Simulation summary

Within r2SCAN+rVV10, Ba1 Np1 Rb1 S4 (I4mm, no. 107) is found to have a Np spin moment magnitude (with SOC) of 2.10 Bohr magnetons.

Ca1 Pd1 Se3 U1 (P21/m, no. 11) was studied in r2SCAN, where its U spin moment magnitude (with SOC) equals 2.08 Bohr magnetons and its net spin magnetic moment including spin–orbit interaction equals 2.20 μB per formula unit.

Ba3MnU2S9 (P-3m1) was studied in r2SCAN+rVV10, where its Mn spin moment magnitude (with SOC) equals 4.03 Bohr magnetons and its U spin moment magnitude (with SOC) equals 1.22 Bohr magnetons.

Within r2SCAN, Bi1 Ti3 (Pm-3n, no. 223) is found to have a Ti spin moment magnitude (with SOC) of 0.62 Bohr magnetons and a net spin magnetic moment including spin–orbit interaction of 2.61 μB per formula unit.

Cl8 Cr1 In1 Sn2 (P-1, no. 2) was studied in r2SCAN+U+rVV10, where its Cr spin moment magnitude (with SOC) equals 2.72 Bohr magnetons and its net spin magnetic moment including spin–orbit interaction equals 3.00 μB per formula unit.

Within r2SCAN+U, Bi6VO8(PO4)2 (C2) is found to have a V spin moment magnitude (with SOC) of 0.79 Bohr magnetons.

Within r2SCAN+U, Ba4MnTaO8 (Cmmm) is found to have a Mn spin moment magnitude (with SOC) of 3.39 Bohr magnetons.

Within r2SCAN+U, Cs2 Cu1 I6 Pu1 (C2/m, no. 12) is found to have a Pu spin moment magnitude (with SOC) of 4.76 Bohr magnetons.

Ba2 S4 Ta1 (I4/mmm, no. 139) was studied in r2SCAN+rVV10, where its Ta spin moment magnitude (with SOC) equals 0.26 Bohr magnetons.

Cl1 Pa1 Rb1 Se2 (P21/m, no. 11) was studied in r2SCAN+rVV10, where its Pa spin moment magnitude (with SOC) equals 0.84 Bohr magnetons.

CsGdHgTe3 (Cmcm) was studied in r2SCAN+rVV10, where its Gd spin moment magnitude (with SOC) equals 7.00 Bohr magnetons.

Al1 Ni14 Pt1 (Amm2, no. 38) was studied in r2SCAN, where its Pt spin moment magnitude (with SOC) equals 0.20 Bohr magnetons and its net spin magnetic moment including spin–orbit interaction equals 9.43 μB per formula unit.

Mn1 Ni15 Sb4 (P4/mmm, no. 123) was studied in r2SCAN, where its Mn spin moment magnitude (with SOC) equals 3.65 Bohr magnetons and its net spin magnetic moment including spin–orbit interaction equals 6.82 μB per formula unit.

RbYbCoO3 (Cmcm) was studied in r2SCAN+U, where its Yb spin moment magnitude (with SOC) equals 0.81 Bohr magnetons and its Co spin moment magnitude (with SOC) equals 2.38 Bohr magnetons.

Within r2SCAN, Co3Pt5 (Cmmm) is found to have a Co spin moment magnitude (with SOC) of 2.25 Bohr magnetons, a Pt spin moment magnitude (with SOC) of 0.40 Bohr magnetons and a net spin magnetic moment including spin–orbit interaction of 8.34 μB per formula unit.

Hg3VSe2F6 (C2/m) was studied in r2SCAN+U+rVV10, where its V spin moment magnitude (with SOC) equals 0.79 Bohr magnetons and its net spin magnetic moment including spin–orbit interaction equals 1.00 μB per formula unit.

Cs2PaCl6 (P-3m1) was studied in r2SCAN+rVV10, where its Pa spin moment magnitude (with SOC) equals 0.85 Bohr magnetons and its net spin magnetic moment including spin–orbit interaction equals 0.94 μB per formula unit.

LaUPu2O8 (Pmmm) was studied in r2SCAN+U, where its U spin moment magnitude (with SOC) equals 0.80 Bohr magnetons and its Pu spin moment magnitude (with SOC) equals 3.45 Bohr magnetons.

Bi3MoO7 (C2) was studied in r2SCAN+U, where its Mo spin moment magnitude (with SOC) equals 0.48 Bohr magnetons.

MnAu5Bi (P4/mmm) was studied in r2SCAN, where its Mn spin moment magnitude (with SOC) equals 4.36 Bohr magnetons.

Np1 O9 Rb3 U2 (P-3m1, no. 164) was studied in r2SCAN+U, where its U spin moment magnitude (with SOC) equals 0.87 Bohr magnetons and its Np spin moment magnitude (with SOC) equals 1.77 Bohr magnetons.

Within r2SCAN, Mn1 Ta2 W1 (Fm-3m, no. 225) is found to have a Ta spin moment magnitude (with SOC) of 0.22 Bohr magnetons, a W spin moment magnitude (with SOC) of 0.15 Bohr magnetons, a Mn spin moment magnitude (with SOC) of 1.24 Bohr magnetons and a net spin magnetic moment including spin–orbit interaction of 0.72 μB per formula unit.

Within r2SCAN+rVV10, NaCmSe2 (R-3m, no. 166) is found to have an abs(ms) on Cm (SOC) of 6.58 Bohr magnetons.

Br6 Cs1 Pa1 Rb1 (P-31c, no. 163) was studied in r2SCAN+rVV10, where its Pa spin moment magnitude (with SOC) equals 0.89 Bohr magnetons and its net spin magnetic moment including spin–orbit interaction equals 0.93 μB per formula unit.